* PdNiSi in #156, +1.5% uniaxial deformation along [1-100]: GGA-PBEsol mean ε_trans -0.841 %
* Pd3AuSn2 in #164, +1% uniaxial deformation along [1-100]: GGA-PBEsol mean ε_trans -0.413 %
* Tl2LiInCl6 in #164, -2% uniaxial deformation along [0001]: GGA-PBE mean ε_trans 0.035 %
* PtAgCu2 in #166, +0.8% uniaxial deformation along [0001]: GGA-PBE mean ε_trans -0.199 %
* BaPbOS in #160, +2% uniaxial deformation along [0001]: GGA-PBE mean ε_trans -0.496 %
* GeBi3SbTe7 in P3m1, +1.2% uniaxial strain along [11-20]: rev-vdW-DF2 mean ε_trans -0.388 %
* MnFe3Pd2Pt2 in #99, -2.4% uniaxial deformation along [001]: GGA-PBE mean ε_trans 0.957 %
* LiNb2AgO6 in #155, +1% uniaxial deformation along [0001]: GGA-PBEsol mean ε_trans -0.335 %
* Zn5S2Te3 in #160, -1.5% uniaxial deformation along [1-100]: GGA-PBEsol mean ε_trans 0.433 %
* NbWS3Se in #156, +1% uniaxial deformation along [11-20]: PBE+D3(BJ) mean ε_trans -0.183 %
* Ga3P2As in #156, +2.25% uniaxial deformation along [0001]: DFT-LDA mean ε_trans -0.394 %
* TaVC2 in #187, +1% uniaxial deformation along [0001]: GGA-PBE mean ε_trans -0.293 %
* Rb2Mg2SbBi in #99, -2% uniaxial deformation along [001]: GGA-PBE mean ε_trans 0.437 %
* NiSi3P4 in #121, +1.5% uniaxial deformation along [110]: DFT-LDA mean ε_trans -0.383 %
* In2GaPSb2 in #119, +1% uniaxial deformation along [001]: r²SCAN mean ε_trans -0.315 %
* PbTiO3 (lead titanate) in #160, -2% uniaxial deformation along [0001]: GGA-PBEsol mean ε_trans 0.370 %